DFT results

Compound; Space group; Method; Result
RhInGe; P-62m, hexagonal; DFT-r2SCAN; "ε_2^inter(3 eV) 14; ε_2^inter(5 eV) 12"
Pd3Ag2Au6; C2/m, monoclinic; DFT-r2SCAN; "ε_2^inter(0.5 eV) 86; ε_2^inter(0.75 eV) 44; ε_2^inter(1 eV) 19; ε_2^inter(1.25 eV) 17; ε_2^inter(1.5 eV) 16; ε_2^inter(2 eV) 14"
Mo2Ni6Ir; Fmmm, orthorhombic; DFT-r2SCAN; "ε_2^inter(0.5 eV) 155; ε_2^inter(0.75 eV) 93; ε_2^inter(1 eV) 61; ε_2^inter(1.25 eV) 43; ε_2^inter(1.5 eV) 34; ε_2^inter(2 eV) 33"
DyMgPd; P-62m, hexagonal; DFT-r2SCAN; "ε_2^inter(3 eV) 7.9; ε_2^inter(5 eV) 5.0"
YbPt2Si; Pnma, orthorhombic; DFT-r2SCAN; "ε_2^inter(3 eV) 13; ε_2^inter(5 eV) 6.6"
HgGaBr; P3m1, trigonal; r²SCAN+rVV10; "ε_2^inter(0.5 eV) 0.00; ε_2^inter(0.75 eV) 0.00; ε_2^inter(1 eV) 0.00; ε_2^inter(1.25 eV) 0.01; ε_2^inter(1.5 eV) 1.5; ε_2^inter(2 eV) 4.8"
ScO (scandium(II) oxide); R-3m, rhombohedral; DFT-r2SCAN; "ε_2^inter(0.5 eV) 30; ε_2^inter(0.75 eV) 15; ε_2^inter(1 eV) 11; ε_2^inter(1.25 eV) 9.5; ε_2^inter(1.5 eV) 10; ε_2^inter(2 eV) 8.9"
CuAl; P6/mmm, hexagonal; DFT-r2SCAN; "ε_2^inter(0.5 eV) 29; ε_2^inter(0.75 eV) 34; ε_2^inter(1 eV) 44; ε_2^inter(1.25 eV) 29; ε_2^inter(1.5 eV) 24; ε_2^inter(2 eV) 12"
Mg2PdZn5; I4/mmm, tetragonal; DFT-r2SCAN; "ε_2^inter(3 eV) 8.2; ε_2^inter(5 eV) 3.2"
LaMgCoGa2; P4/mmm, tetragonal; DFT-r2SCAN; "ε_2^inter(3 eV) 18; ε_2^inter(5 eV) 7.8"
Ti5Os4Be; P4/mmm, tetragonal; DFT-r2SCAN; "ε_2^inter(3 eV) 32; ε_2^inter(5 eV) 14"
LiLaBi; P63/mmc; r²SCAN+rVV10; "ε_2^inter(3 eV) 11; ε_2^inter(5 eV) 13"
Sr2Pd3SnGe4; P-4m2; DFT-r2SCAN; "ε_2^inter(0.5 eV) 85; ε_2^inter(0.75 eV) 44; ε_2^inter(1 eV) 25; ε_2^inter(1.25 eV) 20; ε_2^inter(1.5 eV) 18; ε_2^inter(2 eV) 15"
TaW5; C2/m, monoclinic; DFT-r2SCAN; "ε_2^inter(0.5 eV) 36; ε_2^inter(0.75 eV) 27; ε_2^inter(1 eV) 34; ε_2^inter(1.25 eV) 33; ε_2^inter(1.5 eV) 29; ε_2^inter(2 eV) 24"
Ti3Ru4Zn; P4/mmm, tetragonal; DFT-r2SCAN; "ε_2^inter(0.5 eV) 32; ε_2^inter(0.75 eV) 16; ε_2^inter(1 eV) 11; ε_2^inter(1.25 eV) 9.4; ε_2^inter(1.5 eV) 17; ε_2^inter(2 eV) 27"
NbAuZnAl; Pmmm, orthorhombic; DFT-r2SCAN; "ε_2^inter(0.5 eV) 25; ε_2^inter(0.75 eV) 25; ε_2^inter(1 eV) 19; ε_2^inter(1.25 eV) 16; ε_2^inter(1.5 eV) 14; ε_2^inter(2 eV) 14"
CaY2Sn2; P4/mbm, tetragonal; DFT-r2SCAN; "ε_2^inter(0.5 eV) 26; ε_2^inter(0.75 eV) 24; ε_2^inter(1 eV) 16; ε_2^inter(1.25 eV) 19; ε_2^inter(1.5 eV) 19; ε_2^inter(2 eV) 16"
Y2ZnIn; Fm-3m, cubic; DFT-r2SCAN; "ε_2^inter(0.5 eV) 19; ε_2^inter(0.75 eV) 12; ε_2^inter(1 eV) 20; ε_2^inter(1.25 eV) 31; ε_2^inter(1.5 eV) 30; ε_2^inter(2 eV) 22"
CaNi2Sb; R-3m; DFT-r2SCAN; "ε_2^inter(0.5 eV) 34; ε_2^inter(0.75 eV) 17; ε_2^inter(1 eV) 8.7; ε_2^inter(1.25 eV) 15; ε_2^inter(1.5 eV) 14; ε_2^inter(2 eV) 10"
La6Sb2TeS3; C2/m; r²SCAN+rVV10; "ε_2^inter(0.5 eV) 42; ε_2^inter(0.75 eV) 32; ε_2^inter(1 eV) 10; ε_2^inter(1.25 eV) 4.9; ε_2^inter(1.5 eV) 3.6; ε_2^inter(2 eV) 4.5"
IrAg2Zn5; I4/mmm, tetragonal; DFT-r2SCAN; "ε_2^inter(0.5 eV) 60; ε_2^inter(0.75 eV) 48; ε_2^inter(1 eV) 29; ε_2^inter(1.25 eV) 24; ε_2^inter(1.5 eV) 21; ε_2^inter(2 eV) 15"
ordered Hf2CSe0.5S0.5; P-6m2, hexagonal; DFT-r2SCAN; "ε_2^inter(0.5 eV) 38; ε_2^inter(0.75 eV) 33; ε_2^inter(1 eV) 33; ε_2^inter(1.25 eV) 29; ε_2^inter(1.5 eV) 24; ε_2^inter(2 eV) 12"
LaZnSnH; P4/nmm, tetragonal; DFT-r2SCAN; "ε_2^inter(0.5 eV) 26; ε_2^inter(0.75 eV) 24; ε_2^inter(1 eV) 29; ε_2^inter(1.25 eV) 20; ε_2^inter(1.5 eV) 23; ε_2^inter(2 eV) 21"
PdPt2Zn4; I4/mmm, tetragonal; DFT-r2SCAN; "ε_2^inter(0.5 eV) 152; ε_2^inter(0.75 eV) 48; ε_2^inter(1 eV) 30; ε_2^inter(1.25 eV) 26; ε_2^inter(1.5 eV) 14; ε_2^inter(2 eV) 11"